First-principles data

1. the reaction BC* → B* + C* on Si-terminated tetragonal WSi2(112): harmonic transition-state theory on RPBE//rev-vdW-DF2 (remark: an adsorbed atom has sunk below the surface; the surface itself rearranges) log10 of the site-normalized backward rate constant in s⁻¹ at unit coverages, 300 °C 5.3